1. MgSbSe2Br(100) surface (C2/m, no. 12), 13.0 Å thick film: TASK ionization potential 5.67 eV
2. Sc2PdCu2(100) surface (P4/mbm, no. 127), 13.7 Å thick film: hybrid DFT (HSE06) calculated bandgap 0.00 eV
3. Po2SO3 (Pn-3m, no. 224): DFT-LDA (remark: doubtful: it includes the strain energy of another functional's geometry) formation energy referenced to the Fm-3m phases of PoO2 and PoS2 384.2 meV/atom
4. InGaN2 (R3m, no. 160), neutral N vacancy defect (next to 3 Ga and 1 In), periodic cell with 28 atoms: DFT (r2SCAN) mean radial displacement of the defect's first coordination shell (positive outward) 0.053 Å, maximum atomic displacement in the host lattice 0.338 Å
5. MgVN2(11-20) surface (R-3m, no. 166), 4.3 Å thick film: r2SCAN+D3(BJ)-ATM electron affinity 3.67 eV
6. IrCo8 (I4/mmm), (001) surface, 5.3 Å film: hybrid DFT (HSE06) (remark: doubtful: the cells may be in different spin or electronic states, so their differences needn't come from the stated change) net spin moment 1.86 μ_B/atom
7. Y4PdZn2Al(10-10) surface (R-3m, no. 166), 7.2 Å thick film: DFT-LDA WF 2.81 eV
8. ZrAgAl (Cmcm), (010) surface, 8.0 Å film: HISS (remark: doubtful: it includes the strain energy of another functional's geometry) γ_surf 1.47 J/m2